Simulation summary

| compound | symmetry | functional | lattice parameter a [angstrom] | lattice constant c [angstrom] | density [g/cc] | mean distance to the closest neighbouring atom [angstrom] |
|---|---|---|---|---|---|---|
| GaAl3O6 | R-3 | PBEsol | 4.849 | 13.91 | 4.338 | 1.866 |